Simulation summary

1. ordered Sc<sub>0.5</sub>In<sub>0.5</sub>N (P4/mmm, #123), under uniaxial strain of -1.5% in the [001] direction: PET-OMat-S+D3(BJ) (machine-learned potential) strain energy per atom 2.198 meV per atom, tension-positive uniaxial stress -3.932 GPa
2. AuAgTe4 (P2/c), -4.5% biaxial strain in the (100) plane: PET-MAD-S 1.6 (machine-learned potential) strain energy per atom 25.03 meV per atom, average in-plane stress (σ<sub>xx</sub> + σ<sub>yy</sub>)/2 (tensile > 0) -3.197 GPa
3. ordered Ge<sub>0.75</sub>Si<sub>0.25</sub> (P3m1, #156), +1.2% biaxial strain parallel to (0001): DFT (PBEsol) strain energy per atom 3.390 meV per atom, average in-plane stress (σ<sub>xx</sub> + σ<sub>yy</sub>)/2 (tensile > 0) 2.009 GPa
4. Pt<sub>3</sub>Zn<sub>2</sub>La (Cmmm, #65), under uniaxial strain of +1.6% in the [010] direction, other dimensions fixed: DFT (PBE) strain energy per atom 2.516 meV per atom, tension-positive uniaxial stress 2.587 GPa
5. LiC (Immm, #71), -1.5% biaxial strain parallel to (100): PET-OMAD-S (machine-learned potential) strain energy per atom 2.430 meV per atom, average in-plane stress (σ<sub>xx</sub> + σ<sub>yy</sub>)/2 (tensile > 0) -2.318 GPa
6. ordered Ga<sub>0.5</sub>Al<sub>0.5</sub>P (Pmn2<sub>1</sub>, #31), -1.5% biaxial strain parallel to (001): DFT (PBE) strain energy per atom 4.046 meV per atom, average in-plane stress (σ<sub>xx</sub> + σ<sub>yy</sub>)/2 (tensile > 0) -2.034 GPa
7. HgK<sub>4</sub>CS (R3m, #160), +2% biaxial strain parallel to (0001): DFT (PBE) strain energy per atom 3.495 meV per atom, average in-plane stress (σ<sub>xx</sub> + σ<sub>yy</sub>)/2 (tensile > 0) 0.881 GPa
8. AlInScN<sub>3</sub> (P3m1, #156), +0.5% biaxial strain parallel to (0001): PET-OMAD-S (machine-learned potential) strain energy per atom 0.778 meV per atom, average in-plane stress (σ<sub>xx</sub> + σ<sub>yy</sub>)/2 (tensile > 0) 2.317 GPa
9. ZrS<sub>2</sub>, atomically thin sheet, isotropic in-plane strain of +2%: GFN1-xTB (tight binding) strain energy per atom 6.505 meV per atom, mean in-plane stress (σ<sub>xx</sub> + σ<sub>yy</sub>)/2 (negative in compression) 1.212 N/m
10. RbAlO2 (Fd-3m), +1.5% biaxial strain in the (110) plane: PET-OMAD-S (machine-learned potential) strain energy per atom 4.241 meV per atom, average in-plane stress (σ<sub>xx</sub> + σ<sub>yy</sub>)/2 (tensile > 0) 2.710 GPa
11. Zn<sub>3</sub>SSe<sub>2</sub> (I-4m2, #119), under uniaxial strain of -2% in the [001] direction: Stillinger-Weber (force field) strain energy per atom 1.873 meV per atom, tension-positive uniaxial stress -1.359 GPa
12. ordered Hf<sub>0.2</sub>Zr<sub>0.8</sub>N (R-3m, #166), -1% biaxial strain parallel to (0001): PET-OMat-S (machine-learned potential) strain energy per atom 2.969 meV per atom, average in-plane stress (σ<sub>xx</sub> + σ<sub>yy</sub>)/2 (tensile > 0) -4.004 GPa
13. Ga3AlP3As (R3m), -1.5% biaxial strain in the (11-20) plane: PET-OMat-S+D3(BJ) (machine-learned potential) strain energy per atom 5.041 meV per atom, average in-plane stress (σ<sub>xx</sub> + σ<sub>yy</sub>)/2 (tensile > 0) -2.582 GPa
14. CdZnO2 (P3m1), -1.5% biaxial strain in the (0001) plane: r2SCAN meta-GGA strain energy per atom 2.899 meV per atom, average in-plane stress (σ<sub>xx</sub> + σ<sub>yy</sub>)/2 (tensile > 0) -2.229 GPa
15. ScCu2InO4 (C2/m), -2.25% biaxial strain in the (001) plane: MACE-MPA-0 (machine-learned potential) strain energy per atom 9.416 meV per atom, average in-plane stress (σ<sub>xx</sub> + σ<sub>yy</sub>)/2 (tensile > 0) -4.814 GPa
16. CaCoO2 (P4/mmm), -2% uniaxial strain along [100]: PET-OMat-S (machine-learned potential) strain energy per atom 1.409 meV per atom, tension-positive uniaxial stress -2.029 GPa
17. Ir2Pd (I4/mmm), -2% uniaxial strain along [001]: PET-OMAD-S (machine-learned potential) strain energy per atom 5.477 meV per atom, tension-positive uniaxial stress -6.179 GPa
18. NaLaMn2O6 (P4/mmm), -1.6% uniaxial strain along [110]: MACE-MPA-0 (machine-learned potential) (remark: not the ground state) strain energy per atom 2.143 meV per atom, tension-positive uniaxial stress -3.774 GPa
19. α-LiFeO2-type InLiO<sub>2</sub>, -1.2% biaxial strain parallel to (001): PBE+D3 strain energy per atom 2.347 meV per atom, average in-plane stress (σ<sub>xx</sub> + σ<sub>yy</sub>)/2 (tensile > 0) -2.796 GPa
20. CHfSiO<sub>6</sub> (P1, #1), (100)-plane biaxial strain: +3%, cell clamped out of plane: DFT (PBEsol) strain energy per atom 16.89 meV per atom, average in-plane stress (σ<sub>xx</sub> + σ<sub>yy</sub>)/2 (tensile > 0) 7.539 GPa
21. TiTaAl4 (Amm2), -1% biaxial strain in the (010) plane: PET-OMAD-S (machine-learned potential) strain energy per atom 2.380 meV per atom, average in-plane stress (σ<sub>xx</sub> + σ<sub>yy</sub>)/2 (tensile > 0) -2.218 GPa
22. TiZrPb<sub>2</sub>O<sub>6</sub> (Pmm2, #25), +2.4% biaxial strain parallel to (001): SevenNet-l3i5 (machine-learned potential) strain energy per atom 7.056 meV per atom, average in-plane stress (σ<sub>xx</sub> + σ<sub>yy</sub>)/2 (tensile > 0) 3.562 GPa
23. AlGa<sub>5</sub>P<sub>6</sub> (P3m1, #156), +4.5% [0001]/[1-100] shear strain: PET-OMAD-S (machine-learned potential) strain energy per atom 4.817 meV per atom, tangential stress 1.686 GPa
24. Mo<sub>2</sub>Ti (Fmmm, #69), under uniaxial strain of +2% in the [010] direction: EAM (force field) strain energy per atom 5.109 meV per atom, tension-positive uniaxial stress 5.063 GPa
25. rhombohedral Sb, +1% biaxial strain parallel to (0001): DFT (PBE) strain energy per atom 1.661 meV per atom, average in-plane stress (σ<sub>xx</sub> + σ<sub>yy</sub>)/2 (tensile > 0) 0.871 GPa
26. Al<sub>4</sub>NiCo<sub>3</sub> (R3, #146), under uniaxial strain of -1.5% in the [11-20] direction, other dimensions fixed: CHGNet 0.3.0 (machine-learned potential) strain energy per atom 1.849 meV per atom, tension-positive uniaxial stress -3.364 GPa
27. Mo<sub>3</sub>NbTaTi (Cmm2, #35), +1.5% [001]/[010] shear strain: PET-OMat-S (machine-learned potential) strain energy per atom 0.771 meV per atom, tangential stress 0.998 GPa
28. Ga<sub>5</sub>InAs<sub>6</sub> (P3m1, #156), under uniaxial strain of -2% in the [0001] direction: DFT (PBEsol) strain energy per atom 3.685 meV per atom, tension-positive uniaxial stress -2.632 GPa
29. WS2, sheet, +2% biaxial strain in its plane: revPBE strain energy per atom 11.45 meV per atom, mean in-plane stress (σ<sub>xx</sub> + σ<sub>yy</sub>)/2 (negative in compression) 3.192 N/m
30. MoW<sub>5</sub>N<sub>6</sub> (P-6m2, #187), +1% biaxial strain parallel to (0001): PET-OMat-S (machine-learned potential) strain energy per atom 3.415 meV per atom, average in-plane stress (σ<sub>xx</sub> + σ<sub>yy</sub>)/2 (tensile > 0) 5.197 GPa
31. Ni<sub>12</sub>FeMn<sub>3</sub> (P4/mmm, #123), +1.5% biaxial strain parallel to (001): SevenNet-l3i5 (machine-learned potential) strain energy per atom 2.851 meV per atom, average in-plane stress (σ<sub>xx</sub> + σ<sub>yy</sub>)/2 (tensile > 0) 2.636 GPa
32. Ni2GeSi (Pmm2), +2% biaxial strain in the (001) plane: PET-OMat-S (machine-learned potential) strain energy per atom 7.227 meV per atom, average in-plane stress (σ<sub>xx</sub> + σ<sub>yy</sub>)/2 (tensile > 0) 4.513 GPa